Calculations on the reaction GeCl4(g) → GeCl3* + Cl* (dissociative adsorption; the two halves go to facing atoms of two dimer rows) at whichever two nearby dimer atoms give the lowest path (bare Ge and bare Ge) on adsorbate-free Ge(001)-(2×1) (2.56 nm² surface cell) with rev-vdW-DF2//r2SCAN+rVV10 (remark: not checked against measurements) yield an adsorption energy before reaction (negative if bound) of -0.43 eV, a reaction energy relative to the separated reactants of -1.94 eV and a reaction energy ΔE, separated reactants → product, at the most favorable site found of -2.24 eV.

With r2SCAN+rVV10, we obtain for the ligand transfer F* + Hhfac → hfac* + HF, which hands hfac to a top Hf atom (originally bonded to 6 F) on amorphous HfOF<sub>2</sub> (1.39 nm² surface cell) (remark: not checked against measurements; one site of one small amorphous model) an adsorption energy before reaction (negative if bound) of -1.85 eV, a reaction energy ΔE = E(separated products) − E(separated reactants) of -0.13 eV, a reaction energy before product desorption, relative to the separated reactants of -0.78 eV, a product desorption energy of 0.65 eV and a ΔE<sub>rxn</sub> (separated reactants → separated products, lowest-energy surface configuration found) of -0.31 eV.

Calculations on the reaction PH3(g) → PH2* + H* (dissociative adsorption) at the two atoms of one dimer (bare Si and bare Si) on clean Si<sub>0.25</sub>Ge<sub>0.75</sub>(001)-(2×1) surface (2.51 nm² surface cell) with rev-vdW-DF2//r2SCAN+rVV10 (remark: not checked against measurements; one random arrangement of the alloy) yield an adsorption energy before reaction (negative if bound) of -1.09 eV and a reaction energy relative to the separated reactants of -2.02 eV.

With RPBE//r2SCAN+rVV10, we obtain for the etch step (*O)2GeF2 + HCl(g) → (*O)GeClF2 + *OH (HCl breaking the Ge-O back bond; once the site has reacted with 1 HF; Ge in place of the reacting Si atom) on hydroxylated α-cristobalite SiO<sub>2</sub>(101) (4.9 OH/nm², single silanols) (1.63 nm² surface cell) (remark: not checked against measurements) a reactant adsorption energy (negative if bound) of -0.08 eV and a reaction energy from separated reactants to product of -0.39 eV.